Calculated properties

amorphous InGaZnO4, O atom (bonded to 1 In and 3 Zn; 3.22 Å from the defect) at interstitial H (charge +1; as a hydroxyl; nearest metals Ga at 2.5 Å, Zn at 2.5 Å, Zn at 2.7 Å, Ga at 2.7 Å and Ga at 2.8 Å)
functional: DFT (r2SCAN)
remark: such values missed their lab check; a learned potential made the glass; includes a lasting rearrangement of the glass
quadrupole coupling C_Q of ¹⁷O: -2.70 MHz
field-gradient asymmetry η: 0.58

amorphous In-Ga-Zn oxide (In:Ga:Zn = 10:1:1), O atom (bonded to 3 In at 2.10 to 2.15 Å) (the lower in coupling of 2 such), defect-free, quenched sample 2
functional: LAK on r2SCAN geometries
remark: such values missed their lab check; a learned potential made the glass
quadrupole coupling C_Q of ¹⁷O: 1.94 MHz

amorphous In-Ga-Zn-O (In:Ga:Zn = 2:1:1), O atom (bonded to 2 In and 1 Zn; 3.17 Å from the defect) at an O vacancy holding one H (charge +1; as H on metal; the missing O was bonded to 4 In; nearest metals In at 2.0 Å, In at 2.3 Å, In at 2.5 Å, In at 2.7 Å and In at 3.6 Å)
functional: HSE06 on r2SCAN geometries
remark: such values missed their lab check; a learned potential made the glass
quadrupole coupling C_Q of ¹⁷O: 5.31 MHz

amorphous Ga-Zn-O with Ga:Zn = 1:1, O atom (bonded to 1 Ga and 3 Zn at 1.95 to 2.15 Å), defect-free, melt-quenched sample 1
functional: DFT (r2SCAN)
remark: such values missed their lab check; a learned potential made the glass
quadrupole coupling C_Q of ¹⁷O: -1.92 MHz
field-gradient asymmetry η: 0.82